non-polar Pbcn phase of HfO$_{2}$ with 3.12% of the cations replaced by Gd and 3.12% by Nb, cell and ions relaxed to zero stress, single Hf$_{30}$GdNbO$_{64}$ SQS cell by r2SCAN (remark: not checked against measurements) → smallest of the three pseudocubic lattice parameters 4.918 Å, intermediate edge length of the pseudocubic cell 5.227 Å, longest cell edge in the pseudocubic setting 5.744 Å
ZrO$_{2}$ with the monoclinic P21/c structure and dual cation substitution by Y (6.25%) and Nb (6.25%), cell and ions relaxed to zero stress, single Zr$_{28}$Y$_{2}$Nb$_{2}$O$_{64}$ SQS cell by HSE06 (remark: not checked against measurements) → smallest of the three pseudocubic lattice parameters 5.155 Å, intermediate edge length of the pseudocubic cell 5.201 Å, longest cell edge in the pseudocubic setting 5.332 Å
titanium-doped Hf$_{0.5}$Zr$_{0.5}$O$_{2}$, antipolar orthorhombic phase (Pbca), dopant concentration 6.25% of cation sites, coherent with the (001) plane of the polar phase at 0% biaxial strain, in its own most stable orientation, one SQS supercell (Hf$_{15}$Zr$_{15}$Ti$_{2}$O$_{64}$) by r2SCAN+rVV10 (remark: not checked against measurements) → smallest of the three pseudocubic lattice parameters 4.994 Å, intermediate edge length of the pseudocubic cell 5.019 Å, longest cell edge in the pseudocubic setting 5.243 Å
HfO$_{2}$ in the tetragonal P42/nmc structure with Sb replacing 18.8% of the cations, charge-balanced by vacancies on 4.69% of the O sites, cell and ions relaxed to zero stress, single Hf$_{26}$Sb$_{6}$O$_{61}$ SQS cell by LDA (remark: not checked against measurements; the tetragonal cell is distorted, and is tetragonal only on average) → smallest of the three pseudocubic lattice parameters 5.066 Å, intermediate edge length of the pseudocubic cell 5.074 Å, longest cell edge in the pseudocubic setting 5.145 Å
antipolar orthorhombic (Pbca) ZrO2 with Sn on 37.5% of the cation sites, stress-free, one quasi-random Zr20Sn12O64 cell by PBEsol (remark: not checked against measurements) → smallest of the three pseudocubic lattice parameters 5.021 Å, intermediate edge length of the pseudocubic cell 5.076 Å, longest cell edge in the pseudocubic setting 5.231 Å
ZrO$_{2}$ in the tetragonal P42/nmc structure with Al replacing 6.25% of the cations, charge-balanced by vacancies on 1.56% of the O sites, coherent with the (001) plane of the polar phase at -1% biaxial strain, in its own most stable orientation, one SQS supercell (Zr$_{30}$Al$_{2}$O$_{63}$) by r2SCAN (remark: not checked against measurements) → smallest of the three pseudocubic lattice parameters 5.004 Å, intermediate edge length of the pseudocubic cell 5.100 Å, longest cell edge in the pseudocubic setting 5.223 Å
Hf$_{0.5}$Zr$_{0.5}$O$_{2}$ in the tetragonal P42/nmc phase with 12.5% yttrium and 12.5% niobium substitution on the cation sublattice, cell and ions relaxed to zero stress, single Hf$_{12}$Zr$_{12}$Y$_{4}$Nb$_{4}$O$_{64}$ SQS cell by r2SCAN (remark: not checked against measurements) → smallest of the three pseudocubic lattice parameters 5.107 Å, intermediate edge length of the pseudocubic cell 5.119 Å, longest cell edge in the pseudocubic setting 5.213 Å
vacancy-compensated Al-doped Pca2₁ HfO$_{2}$, Al on 6.25% of cation sites and vacancies on 1.56% of O sites, coherent with the (111) plane of the polar phase at +3% biaxial strain, in its own most stable orientation, one SQS supercell (Hf$_{30}$Al$_{2}$O$_{63}$) by r2SCAN (remark: not checked against measurements; the best-oriented polar phase is strongly distorted) → smallest of the three pseudocubic lattice parameters 5.079 Å, intermediate edge length of the pseudocubic cell 5.124 Å, longest cell edge in the pseudocubic setting 5.239 Å